DFT-HSE06 gives TiZr2Se6 (C2/m) a calculated direct band gap of 0.77 eV, a calculated band gap with SOC of 0.47 eV and a calculated smallest direct gap including spin–orbit coupling (SOC) of 0.60 eV. DFT-HSE06 predicts that C5H4BaN2O5 (P-1) has a calculated direct band gap of 4.88 eV and a calculated band gap with SOC of 4.88 eV. DFT-HSE06 gives KCaBiCl6 (P-31c) a calculated direct band gap of 5.30 eV, a calculated band gap with SOC of 4.04 eV and a calculated smallest direct gap including spin–orbit coupling (SOC) of 4.06 eV. DFT-HSE06 gives weberite-type AlNiAg2F7 a calculated direct band gap of 3.97 eV.